{"compound": "LiLa3Ta2O8F4", "space_group": "I4_1/a", "system": "ion: Bi3+", "method": "r2SCAN with spin-orbit coupling, ΔSCF scaled to measurement", "E_abs(Bi³⁺, A band) [eV]": 4.71}